Computed values

## zincblende Ge0.5Si0.5 (F-43m)
HSE06 results
magnetic moment: 0.00 μB/atom

## CuZn2GaS4 (I-4)
r2SCAN results
magnetic moment: 0.00 μB/atom

## SbP3O9 (Cc)
HSE06 results
calculated least direct gap: 6.12 eV
calculated band gap with spin-orbit coupling: 5.98 eV
density: 3.01 g/cm³
energy above competing phases: -10 meV/atom

## potassium dititanate (C2/m)
TASK results
calculated excess of the least direct gap over the band gap in TASK: 0.01 eV